DFT results

[r2SCAN+U] BaNi₂HfO₆ (space group Cm): largest local moment = 1.67 Bohr magnetons, saturation magnetisation μ_0M_s = 0.02 T, min(E_non-FM) − EFM = -48 meV per magnetic atom
[r²SCAN] VTcO₃ (space group R3c): theoretical density = 6.42 g/cm³, energy relative to the most stable decomposition products = 40 meV atom⁻¹, atomization energy per atom = 5.95 eV/atom, DOS at the Fermi level = 0.06 per eV per atom
[r2SCAN+U] CuFeO₂ (space group R3̄): theoretical density = 4.09 g/cm³, energy relative to the most stable decomposition products = 183 meV atom⁻¹ [measured: CuFeO2 (delafossite, R-3m): density = 5.41 g/cm³ (natural mineral)]
[r2SCAN+U] SrCr₂O₄ (space group Pnma): shear modulus G = 109 GPa, Young's modulus E = 273 GPa
[r²SCAN] Cu2PtSi (space group P1): formation energy from the elements = -0.26 eV/atom
[r²SCAN] Ba3MoS6 (space group P63/mmc): mean atomic volume = 30.5 Å3/atom
[r2SCAN+U+rVV10] MnFe₃In₄O₁₂ (space group C2/c): largest local moment = 4.01 Bohr magnetons, saturation magnetisation μ_0M_s = 0.00 T, min(E_non-FM) − EFM = -54 meV per magnetic atom
[r²SCAN] (130) CaMnO₃ surface (space group Cmcm): valence band maximum below the vacuum level = 4.40 eV
[r²SCAN] (120) Ti₂P surface (space group Pnnm): γ_surf = 2.31 J/m2
[r²SCAN] B2 TiBe: theoretical band-gap energy = 0.00 eV
[r²SCAN] Ni₂CuSi₂ (space group C2/m): mean atomic volume = 11.8 Å3/atom
[derived from diffusion Monte Carlo on cohesion (with LDA's fixed nodes) and from the RPA on formation and cohesion (on r2SCAN's orbitals)] LiAsF₆ (space group R3̄): RPA underbinding in the cohesive energy = 0.23 eV/atom
[PBEsol] CaSn₃ (space group Pm3̄m): total magnetic moment per atom = 0.00 μB/atom
[r²SCAN] (310) MgZn₂Se₃ surface (space group Cmc2₁): γ_surf = 0.41 J/m2
[r2SCAN+rVV10] Zr(CO₃)₂ (space group C2/c): formation energy from the elements = -2.16 eV/atom
[r2SCAN+U] TlFeO(CO₃) (space group P2₁/c): largest local moment = 3.88 Bohr magnetons, saturation magnetisation μ_0M_s = 0.00 T, min(E_non-FM) − EFM = -157 meV per magnetic atom